Computed values

Re1 S2 Se4 Ta2 (space group No. 156) by vdW-DF-cx → DOS near E_F (about ±0.2 eV) 0.723 states/eV per atom
TiPtSn (space group P63/mmc) by DFT (PBEsol) → DOS near E_F (about ±0.2 eV) 0.840 states/eV per atom
Ca1 Mo1 Zr2 (space group No. 123) by WC → DOS near E_F (about ±0.2 eV) 0.960 states/eV per atom, Fermi-surface average of v_F 2.495 10⁵ m/s
Ta4Cr2C3 (space group P3m1) by r²SCAN+rVV10 (remark: doubtful: the average over energy may be far from the value at the Fermi level itself, and can even change the other way) → DOS near E_F (about ±0.2 eV) 0.380 states/eV per atom
Cu2 Ga5 Ti1 (space group No. 139) by optB88-vdW → DOS near E_F (about ±0.2 eV) 0.327 states/eV per atom
Ti5Ga2N3 (space group R-3m), at 6 GPa by DFT (r2SCAN) → DOS near E_F (about ±0.2 eV) 0.487 states/eV per atom
Nb5 Ru1 (space group No. 65), +4.5% shear strain between [001] and [100] by DFT (LDA) → DOS near E_F (about ±0.2 eV) 0.783 states/eV per atom
Bi2 Ga3 In1 N1 P1 (space group No. 25) by DFT (PBEsol) → DOS near E_F (about ±0.2 eV) 0.226 states/eV per atom
Ru1 Te5 (space group No. 65) by DFT (r2SCAN) (remark: doubtful) → DOS near E_F (about ±0.2 eV) 0.600 states/eV per atom
Fe2 V3 W1 (space group No. 123), on the lattice of Ta3WFe2 by TM (remark: doubtful) → DOS near E_F (about ±0.2 eV) 0.871 states/eV per atom, spin polarisation near the Fermi level 27.64 %, maximum local spin moment 2.279 μ_B
Ir1 Ti5 (space group No. 123) by DFT (LDA) → DOS near E_F (about ±0.2 eV) 1.300 states/eV per atom
Mg1 Pt2 Sc3 (space group No. 123) by DFT (PBEsol) → DOS near E_F (about ±0.2 eV) 0.719 states/eV per atom
Sn1 Ta1 Ti2 (space group No. 131), +2% biaxial strain in the (001) plane by DFT (PBEsol) → DOS near E_F (about ±0.2 eV) 1.647 states/eV per atom, elastic strain energy 12.02 meV atom⁻¹, avg. in-plane stress (+ = tension) 5.111 GPa
SnNi3 (space group I4/mmm) by DFT (r2SCAN) → DOS near E_F (about ±0.2 eV) 0.918 states/eV per atom, Hill-averaged shear modulus G_H 69.20 GPa, VRH-averaged elastic modulus E 184.6 GPa, elastic stiffness c11 252.5 GPa, elastic stiffness c12 143.5 GPa, elastic stiffness c13 158.6 GPa
Lu1 Mg1 Ni2 P2 (space group No. 164) by hybrid DFT (HSE06) → DOS near E_F (about ±0.2 eV) 0.221 states/eV per atom
Bi1 In1 Sn1 (space group No. 8) by DFT (PBEsol) → DOS near E_F (about ±0.2 eV) 0.509 states/eV per atom, Fermi-surface average of v_F 8.267 10⁵ m/s
Al3 In1 N1 Sb3 (space group No. 25) by DFT (LDA) → DOS near E_F (about ±0.2 eV) 0.170 states/eV per atom
Ge1 Hf2 Ru1 (space group No. 11) by AM05 → DOS near E_F (about ±0.2 eV) 0.412 states/eV per atom
Cu3Ni3Sn2 (space group Pm), +2.4% biaxial strain in the (010) plane by DFT (PBEsol) → DOS near E_F (about ±0.2 eV) 0.511 states/eV per atom, elastic strain energy 10.27 meV atom⁻¹, avg. in-plane stress (+ = tension) 5.073 GPa
Al1 Mo4 Ti5 (space group No. 123) by hybrid DFT (HSE06) → DOS near E_F (about ±0.2 eV) 0.937 states/eV per atom
Co3 Ir3 Mo2 (space group No. 6) by BEEF-vdW → DOS near E_F (about ±0.2 eV) 0.776 states/eV per atom, spin polarisation near the Fermi level 12.34 %, maximum local spin moment 0.962 μ_B
PdSn4 (space group Ccce), +1% biaxial strain in the (001) plane by TPSS (remark: doubtful) → DOS near E_F (about ±0.2 eV) 0.407 states/eV per atom
Nb1 Ni8 V1 (space group No. 47) by DFT (PBEsol) → DOS near E_F (about ±0.2 eV) 1.472 states/eV per atom
Cu2 S4 V1 Zn1 (space group No. 82), on the lattice of Cu2ZnSnS4 by DFT (r2SCAN) → DOS near E_F (about ±0.2 eV) 0.338 states/eV per atom, spin polarisation near the Fermi level 99.81 %, maximum local spin moment 1.439 μ_B